Simulation summary

HSE06 predicts that a W-on-Zr substitution (WZr) in HfZrO$_4$ (P-1, #2) (an ordered alloy) (remark: spin-orbit coupling matters here, and is left out; less sure for a partly filled d or f shell; a charge may not be stable; the carriers may be the host's own; the host's gap may be too narrow) has a transition level above valence band (-3/-4) of 5.37 eV and a transition level below conduction band (-3/-4) of 0.07 eV.
HSE06 predicts that a Nb-on-Hf substitution paired with a F-on-O substitution (NbHf–FO) in monoclinic HfO$_2$ (in its lowest form at each charge) (remark: the pair may not be bound; its two charges lie on unlike sites or axes; not checked against measurements) has a transition level above valence band (+2/+1) of 3.38 eV, a pressure coefficient of the transition level's height above the valence band (+2/+1) of 9 meV/GPa and a pressure coefficient of the transition level's depth below the conduction band (+2/+1) of -8 meV/GPa.
HISS predicts that Na on Al's site in alpha-Al2O3 (R-3c) (net spin 2 μB at charge +2 and 3 μB at charge +1, in a metastable form at charge +1) (remark: the spin is unsure; this method missed its lab check) has a transition level above valence band (+2/+1) of 1.04 eV and a transition level below conduction band (+2/+1) of 8.41 eV.
HSE06 gives a Gd-on-B substitution (GdB) in cubic BN (F-43m, #216) (remark: not converged with the cell's size; the host's gap may be too narrow; 4f levels left out) a transition level above valence band (+1/0) of 0.34 eV and a transition level below conduction band (+1/0) of 5.45 eV.